Calculated properties

Crystal; Method; Remark; Result
Fm3̄m LaS (100)/P4̄m2 AlInAs₂ (001) [zincblende (100)]; r2SCAN+rVV10 with HSE06 band edges; this method failed a lab check: a barrier's change between two metals on one substrate; "electron barrier 0.15 eV; hole barrier 1.25 eV"
Pbcn FeAl₃Si₂ (110)/P4mm PbTiO₃ (100) interface; r2SCAN+rVV10; -; "shortest distance across 1.76 Å; interface dipole 0.93 eV"